Simulation summary

Calculations on C₇H₁₂AgN₅S₃ [No. 2] with r2SCAN+rVV10 yield an effective electron mass at 4° to the [011̄] direction of 1.5 m_e, an effective electron mass at 18° to the [111] direction of 2.7 m_e and an electron effective mass me* at 10° from a of 7.3 m_e.
Calculations on Na3NpV2S6 [C2/m] with r2SCAN yield an effective electron mass at 11° to the [101̄] direction of 21 m_e.
Calculations on AlSiP [No. 160] with r2SCAN yield an electron mass m* in the basal (ab) plane of 0.26 m_e and an electron effective mass along [001] of 0.92 m_e.
Calculations on TlNiCoCl₆ [No. 149] with r2SCAN+U+rVV10 yield an electron mass m* in the basal (ab) plane of 5.6 m_e and an electron effective mass along [001] of 3.3 m_e.
With r2SCAN+U+rVV10, we obtain for Ti₂Br₃Cl₃ [No. 6] an electron effective mass along b of 4.5 m_e, an electron effective mass me* at 2° from a of 18 m_e and a conduction-band effective mass at 2° from the normal to the (001) plane of 40 m_e.
Calculations on NaAc2TaO6 [P21/c] with r2SCAN yield an electron effective mass along b of 1.4 m_e, a conduction-band effective mass at 8° from the normal to the (001) plane of 3.0 m_e and an electron effective mass me* at 8° from a of 5.5 m_e.
With r2SCAN+rVV10, we obtain for KTlMgBr₄ [No. 11] an effective electron mass at 7° to the [101̄] direction of 0.60 m_e, an electron effective mass along b of 0.71 m_e and an effective electron mass at 4° to the [101] direction of 0.94 m_e.
Calculations on KNa₂CuF₈ [No. 2] with r2SCAN yield an electron effective mass me* (8° off the b-axis) of 8.4 m_e and an effective electron mass at 6° to the [101̄] direction of 18 m_e.
Calculations on CsMgScF₆ [No. 74] with r2SCAN yield an electron effective mass along b of 2.7 m_e.
Calculations on C₁₄H₁₆N₂O₈Zn [No. 2] with r2SCAN+rVV10 yield an electron effective mass m* along a direction tilted 31° from the reciprocal axis a* of 1.3 m_e and an effective mass of electrons in the [101] direction of 1.6 m_e.
Calculations on Rb5Tl3O [Cmcm] with r2SCAN yield an electron effective mass along [001] of 0.36 m_e, an electron effective mass along b of 0.73 m_e and an effective electron mass in the a direction of 0.83 m_e.
With r2SCAN+rVV10, we obtain for C₁₃H₉N₃O₂ [No. 4] an electron effective mass along b of 12 m_e and an electron effective mass m* along a direction tilted 7° from the reciprocal axis a* of 21 m_e.
With r2SCAN+rVV10, we obtain for Mg₂HgZn₂Se₅ [No. 119] an electron mass m* in the basal (ab) plane of 0.16 m_e and an electron effective mass along [001] of 0.18 m_e.
With r2SCAN, we obtain for Sr₂PuO₅ [No. 15] an electron effective mass along [001] of 3.3 m_e.
Calculations on CsRb(NH₂)₂ [No. 6] with r2SCAN+rVV10 yield an electron effective mass me* at 16° from a of 0.37 m_e, a conduction-band effective mass at 16° from the normal to the (001) plane of 0.41 m_e and an electron effective mass along b of 0.46 m_e.
With r2SCAN+rVV10, we obtain for Li₂BaGeSe₃S [No. 8] an electron effective mass me* at 2° from a of 0.36 m_e, an electron effective mass along b of 0.45 m_e and a conduction-band effective mass at 2° from the normal to the (001) plane of 0.46 m_e.